Simulation summary

Formula  Functional  Remark  Bond dissociation energy at 0 K [eV]
gas-phase Hf(SH)2 fragmentation yielding Hf(SH) and SH  B2GP-PLYP-D3(BJ)//ωB97X-D3(BJ)  not checked against measurements; spin-contaminated  4.17